With PET-OMat-S (machine-learned potential), we obtain for Co<sub>2</sub>PtRh [Cmmm] a lowest zone-centre optic mode frequency (negative when imaginary) of 18.36 cm⁻¹.
Calculations on TiTaO<sub>4</sub> [P-42<sub>1</sub>m] (-1.5% biaxial strain in the (001) plane) with DFT-PBEsol yield a volume per atom of 11.0 Å3/atom.